Calculated properties

| compound | experiment | functional | remark | band offset VBM(film) − VBM(substrate) [eV] | band offset CBM(film) − CBM(substrate) [eV] |
|---|---|---|---|---|---|
| α-Ge3N4(10-10)/cubic CoAl2O4(110) stack | - | r2SCAN+rVV10 with HSE06 band edges | - | 1.01 | -0.253 |
| monoclinic MgV2O6(001)/hexagonal WSe2(0001) stack | - | r2SCAN+rVV10 with HSE06 band edges | - | -2.99 | -0.426 |
| orthorhombic Cs2Se3(110)/rhombohedral RbTmS2(0001) stack | - | r2SCAN+rVV10 with HSE06 band edges | 4f levels left out | -0.148 | -1.69 |
| trigonal CaMg2Sb2(10-11)/monoclinic Ca3V2O8(100) stack | - | r2SCAN+rVV10 with HSE06 band edges | - | 4.49 | 0.664 |
| hexagonal CaIn2P2(0001)/hexagonal WS2(0001) stack | - | r2SCAN+rVV10 with HSE06 band edges | - | 0.499 | 0.137 |
| cubic MgAl2O4(111)/monoclinic ScAl3N4(010) [wurtzite (11-20)] stack | - | r2SCAN+rVV10 with HSE06 band edges | - | -0.935 | 1.29 |
| cubic Y3Al5O12(100)/chalcopyrite CuAlTe2(001) stack | - | r2SCAN+rVV10 with HSE06 band edges | - | -2.31 | 1.83 |
| P-3m1 Ge2Sb2Te5(0001) on F-43m CdS(111)A | - | r2SCAN+rVV10 with HSE06 band edges | - | 0.894 | -0.883 |
| Pnma CaSnO3(010) on P-4m2 AlGaAs2(001) [zincblende (100)], fit 3 | - | r2SCAN+rVV10 with HSE06 band edges | - | -2.53 | -0.0736 |
| tetragonal InGaSb2(100) [zincblende (110)]/TiO2(110) (P42/mnm) stack | - | r2SCAN+rVV10 with HSE06 band edges | - | 3.16 | -0.100 |
| tetragonal BaAu2O4(112)/half-Heusler HoAuSn(110) stack | - | r2SCAN+rVV10 with HSE06 band edges | 4f levels left out | -2.18 | 0.786 |
| cubic BaTe(100)/monoclinic ScNbO4(010) stack | - | r2SCAN+rVV10 with HSE06 band edges | - | 3.15 | 0.0563 |
| cubic AgBr(100)/cubic BaSnO3(100) stack, fit 2 | - | r2SCAN+rVV10 with HSE06 band edges | - | 2.06 | 1.42 |
| cubic BaO(100)/cubic LaN(100) stack | - | r2SCAN+rVV10 with HSE06 band edges | - | -1.97 | 0.615 |
| cuprite Cu2O(111)/hexagonal MoTe2(0001) stack | - | r2SCAN+rVV10 with HSE06 band edges | - | 0.0587 | 0.802 |
| tetragonal CuGaSe2(110)/cubic Ge(110) stack | the interface of Ge with CuGaSe2: valence band offset 0.62 eV (Ge's edge is the higher, amorphous Ge on fractured CuGaSe2, photoemission) | r2SCAN+rVV10 with HSE06 band edges | - | -0.874 | -0.181 |